{"compound": "wurtzite ZnO", "space_group": "P63mc", "system": "Ag on Zn's site, charge -1", "method": "r²SCAN", "Ag displacement from the ideal lattice site [Å]": 0.15}
{"compound": "w-aluminium nitride", "system": "Ag dopant on an Al site, q = +1, 3 unpaired spins", "method": "r²SCAN", "Ag displacement from the ideal lattice site [Å]": 0.02}